bare (0001)-oriented α-Al₂O₃ substrate, ordered monolayer of C6H6O (R-OH → RO* + H*, R = phenyl, H* on a surface anion), 2.56 molecules per nm², 1 per cell / rev-vdW-DF2 (remark: not checked against measurements) / grafting energy per molecule from the vapour onto the ungrafted surface (favourable when negative) -2.21 eV / reaction energy per unit area relative to the uncoated surface and gas-phase molecules (negative = favorable) -5.6 eV/nm²